Computed values

Bi2Li6SC4O16 in Fd-3 / MACE-MPA-0 (machine-learned potential) / lowest zone-center optical phonon frequency (negative if imaginary) -128.5 cm-1